crystal & method & shortest nearest-neighbor distance across the interface [Å] & potential step due to the interface dipole [eV] \\
\hline
YbIn(110)/BP(110) & r2SCAN+rVV10 & 2.48 & -1.79 \\
RhTe(10-11)/Ca4As2O(101) & r2SCAN+rVV10 & 2.48 & 2.05 \\
LaS(100)/ScVO4(110) & r2SCAN+rVV10 & 2.30 & -3.14 \\
TiC(100)/LuNiSb(100) & r2SCAN+rVV10 & 1.81 & 0.941 \\
Al(100)/MgIn2S4(100) & r2SCAN+rVV10 & 2.31 & -0.544 \\
Co2MnSi(110)/KH(110) & r2SCAN+rVV10 & 1.74 & 4.47 \\
Ag(100)/MgIn2S4(100) & r2SCAN+rVV10 & 2.45 & -0.870 \\
IrO2(100)/CdP2(100) & r2SCAN+rVV10 & 1.62 & 1.96 \\
Y4C5(010)/MgSe2(110) & r2SCAN+rVV10 & 2.81 & -1.00 \\
Ni(100)/SiO2(001) (I-42d) & r2SCAN+rVV10 & 1.94 & -1.81 \\
TiN(100)/NaBr(100), fit 2 & r2SCAN+rVV10 & 2.96 & 0.217 \\
P-3m1 Sc2C(0001) on P-1 Ca2V2O7(001) & r2SCAN+rVV10 & 2.05 & -1.01 \\
CuAl2(101)/MgMoN2(10-12) & r2SCAN+rVV10 & 1.83 & 0.306 \\
Zr5Si3(0001)/hexagonal CdS(10-10) & r2SCAN+rVV10 & 2.52 & -1.66 \\
NbPd3(101)/CaMg2As2(0001) & r2SCAN+rVV10 & 2.56 & 1.81 \\
NbAs(103)/Ta2O5(110) & r2SCAN+rVV10 & 2.13 & 0.179 \\
WSi2(101)/MgF2(110), fit 3 & r2SCAN+rVV10 & 1.91 & 0.570 \\
W5Si3(100)/CaO(100) & r2SCAN+rVV10 & 2.06 & 2.63 \\
PtSb(10-11)/MnO(100) & r2SCAN+rVV10 & 2.30 & 1.55 \\
hexagonal C(0001)/Zn2PN3(100) & r2SCAN+rVV10 & 2.81 & -0.406 \\
Cu(100)/SrTiO3(100) & r2SCAN+rVV10 & 2.05 & 0.599 \\
P-6m2 NbN(10-11) on P-3m1 BaMg2P2(0001) & r2SCAN+rVV10 & 2.23 & 1.16 \\
Fm-3m Pd(100) on Fm-3m BaO(100) & r2SCAN+rVV10 & 2.24 & 3.08 \\
Fm-3m Ca(111) on R3m InSe(0001) & r2SCAN+rVV10 & 2.84 & -2.50 \\